DFT results

At the r2SCAN+rVV10 level, VTeS [C2/m, #12] shows a magnetic moment of 0.00 Bohr magnetons per atom.
According to r2SCAN+U, K3Ce(PO4)2 [P2_1/m, #11] has a bulk-to-shear modulus ratio of 2.11, a longitudinal elastic wave velocity (v_l) of 5.01 km s⁻¹, a transverse speed of sound of 2.70 km s⁻¹, an average speed of sound of 3.01 km s⁻¹, a Θ_D of 368 K and a minimum lattice thermal conductivity κ_min of 0.97 W/(m K).
According to r2SCAN+U, Cs2MnZr3O8 [R3m, #160] has an electron effective mass m_n* (density of states) of 6.1 m₀, a conduction-band effective DOS at 300 K of 3.8e+20 cm⁻³, a separation between the lowest conduction band and the next one of the same spin of 0.00 eV, a hole eff. mass of 6.3 m₀, a DOS effective mass m*_DOS (holes) of 9.8 m₀ and an effective density of states in the valence band at 300 K of 7.7e+20 cm⁻³.
At the r2SCAN level, SrAgP [I4_1md, #109] shows a ΔE_f of -0.83 eV atom⁻¹.